Calculated properties

lithium hexafluoromolybdate(IV) (P312) was studied in DFT-LDA, where its net spin moment equals 0.22 μB/atom.

Within optB86b-vdW, Au3Hf2Rh (P4mm) is found to have a D(E) averaged from about 0.2 eV below to about 0.2 eV above EF of 0.459 states/eV per atom.

Co6HfTaTiSi6 (Fmm2) was studied in r2SCAN meta-GGA, where its D_calc equals 8.111 g/cc, its average nearest-neighbor distance equals 2.322 Å, its a-axis length equals 5.146 Å, its unit-cell edge length b equals 9.581 Å, its unit-cell parameter c equals 15.44 Å and its mean bond length between the Ta site and its 16 nearest neighbours equals 2.908 Å.

Within r2SCAN meta-GGA, tellurium (Pm-3m) is found to have a D(E) averaged from about 0.2 eV below to about 0.2 eV above EF of 0.562 states/eV per atom and a mean Fermi speed of 15.66 10⁵ m/s.

BaNbSb2 (R-3m) was studied in r2SCAN meta-GGA, where its ΔHf equals -0.53 eV per atom.

Within MACE-MPA-0 (machine-learned potential), CGe3Pb (Imm2) (remark: without LO-TO splitting) is found to have a highest phonon wavenumber at q = 0 (without LO–TO splitting) of 463 cm^-1.

Ag6Au2In (Immm) was studied in MACE-MPA-0 (machine-learned potential) (remark: without LO-TO splitting), where its highest phonon wavenumber at q = 0 (without LO–TO splitting) equals 127 cm^-1.

Within DFT (PBEsol), IrCu (I41/amd) is found to have a Debye temperature ΘD from the average sound velocity of 340.9 K.

Au3CsNa2Sb2 (R-3m) was studied in DFT (PBEsol) (remark: without LO-TO splitting), where its highest phonon wavenumber at q = 0 (without LO–TO splitting) equals 195 cm^-1.

Within DFT (PBEsol), neptunium monophosphide (P6_3/mmc) (remark: without LO-TO splitting) is found to have a highest phonon wavenumber at q = 0 (without LO–TO splitting) of 269 cm^-1.

Cr4V3 (R-3) (-0.5% uniaxial strain parallel to [0001]) was studied in MACE-MPA-0 (machine-learned potential), where its cell volume per atom equals 12.4 Å^3/atom.

Within mBEEF, Bi2PdU (P4/nmm) is found to have a D(E) averaged from about 0.4 eV below to about 0.4 eV above EF of 0.741 states/eV per atom and a maximum atom-resolved spin moment of 2.456 μB.

Within PET-OMat-S (machine-learned potential), TiVGe (P-62m) is found to have a second-order elastic constant C44 of 85.08 GPa, a Poisson's ratio (Voigt–Reuss–Hill average) of 0.309, a polycrystalline P-wave velocity of 6.197 km s⁻¹, a transverse acoustic velocity vT in polycrystalline form of 3.259 km s⁻¹ and a Debye temperature ΘD from the average sound velocity of 437.3 K.

Within Stillinger-Weber (force field), Cd4ZnS5 (R3m) is found to have a G_VRH of 40.95 GPa, a VRH Young's modulus of 102.5 GPa, a second-order elastic constant C11 of 127.9 GPa, a second-order elastic constant C12 of 40.39 GPa, a second-order elastic constant C13 of 37.62 GPa and a second-order elastic constant C33 of 130.3 GPa.

Within PET-OMat-S (machine-learned potential), Ir3Ru (Pm-3m) is found to have a polycrystalline P-wave velocity of 5.596 km s⁻¹, a transverse acoustic velocity vT in polycrystalline form of 3.328 km s⁻¹ and a Debye temperature ΘD from the average sound velocity of 452.0 K.

Fe6GeSi (P4/mmm) (spin-polarized, FM) was studied in DFT (PBEsol), where its net spin moment equals 1.25 μB/atom.

Within r2SCAN meta-GGA, F6K2NaZn (I4/m) (remark: doubtful; without LO-TO splitting) is found to have a highest phonon wavenumber at q = 0 (without LO–TO splitting) of 487 cm^-1.

RePt3 (P63/mmc) was studied in HSE06 hybrid DFT, where its cell volume per atom equals 14.9 Å^3/atom.

Within DD-r2SCANH, Ca4Ga6O12S (I-43m) is found to have a calculated electronic band gap of 5.64 eV.

MgSc2SiN4 (I-42m) was studied in TASK, where its calculated minimum direct energy gap equals 4.012 eV.

Cr3Hf2Si (P6_3/mmc) was studied in r2SCAN meta-GGA, where its D(E) averaged from about 0.4 eV below to about 0.4 eV above EF equals 0.867 states/eV per atom.

CoCuTi6 (I4/mmm) was studied in SevenNet-l3i5 (machine-learned potential) (remark: without LO-TO splitting), where its highest phonon wavenumber at q = 0 (without LO–TO splitting) equals 202 cm^-1.

Within DD-r2SCANH, Al4GaN5 (I4/m) (-3% uniaxial strain parallel to [100]) is found to have a calculated electronic band gap of 5.43 eV.

Within BLYP, Al2CoCuRu2Ti2 (I-4) (remark: doubtful: it includes the strain energy of another functional's geometry) is found to have a ΔHf of -0.60 eV per atom.

Ir2Mo3Nb4 (P-3m1) was studied in DFT (PBEsol), where its lowest zone-center optical phonon frequency (negative if imaginary) equals 85.46 cm^-1.

Within DFT (PBEsol), Pb6PtSr (P4/mmm) is found to have a cell volume per atom of 30.9 Å^3/atom.

Within HSE06 hybrid DFT, LiFeO2 (I41/amd) (spins up-up-down-down) is found to have a net spin moment of 0.00 μB/atom.

Fe6SnTl (P4/mmm) was studied in r2SCAN meta-GGA, where its net spin moment equals 1.91 μB/atom.

Within HSE06 hybrid DFT, AuSbSn (F-43m) is found to have a cell volume per atom of 25.9 Å^3/atom.

Within r2SCAN meta-GGA, CrHO3Sr2 (Immm) (remark: not the ground state) is found to have a D(E) averaged from about 0.2 eV below to about 0.2 eV above EF of 0.088 states/eV per atom, a spin polarisation in the vicinity of the Fermi level of 100 %, a G_VRH of 76.03 GPa, a VRH Young's modulus of 188.2 GPa, a maximum atom-resolved spin moment of 2.338 μB and a Poisson's ratio (Voigt–Reuss–Hill average) of 0.237.

CsMoO6Se (P312) was studied in MACE-MPA-0 (machine-learned potential), where its cell volume per atom equals 18.0 Å^3/atom.

Within HSE12s, Co6NbSc4Ta (I4/mmm) is found to have a net spin moment of 0.40 μB/atom.